According to HSE06, a Be–F defect pair (Be_Ga–F_O) in beta-Ga2O3 has a trap level E_t − E_v (+1/0) of 0.46 eV and a trap depth E_c − E_t (+1/0) of 3.72 eV.

At the r2SCAN with HSE06 band edges level, a missing O atom in RbTmP4O12 (space group No. 14) (at (0.16, 0.71, 0.1) on a 4e lattice site) (remark: 4f levels left out) shows a trap level E_t − E_v (-1/-2) of 6.64 eV and a trap depth E_c − E_t (-1/-2) of 0.93 eV.